Simulation summary

- Hf3Ti3CuTe2 [P-62m]: r2SCAN meta-GGA density of states N(E) averaged over approximately EF ± 0.4 eV 0.645 states/eV per atom, formation energy referenced to the P-62m phases of Hf6CuTe2 and Ti6CuTe2 53.74 meV atom⁻¹
- ordered MgZr0.5Ti0.5 (110) [P4mm], 4.2-Å-thick slab: GGA-PBEsol density of states N(E) averaged over approximately EF ± 0.2 eV 1.213 states/eV per atom
- Ba4N2HBr [R-3m], neutral vacancy on the barium sublattice (VBa) (6-fold site), 32-atom supercell, referenced to the pure elements: GGA-PBEsol E_form 4.0 eV
- MgPb2SSe2 [Imm2], (100) surface, 6.1 Å film: DFT-LDA electron work function 4.5 eV